Task: estimate the LAK on r²SCAN geometries result for a Ga atom (bonded to 4 O; 3.24 Å from the defect) at an O vacancy holding one H (charge +1; as H on metal; the missing O was bonded to 2 Ga and 2 Zn; nearest metals Ga at 1.9 Å, Zn at 2.0 Å, Zn at 2.3 Å, Ga at 2.4 Å and Ga at 3.2 Å) in amorphous Ga-Zn oxide (Ga:Zn = 5:1) (remark: such values missed their lab check; a learned potential made the glass).
Answer: ⁷¹Ga NMR quadrupolar coupling parameter C_Q 10.4 MHz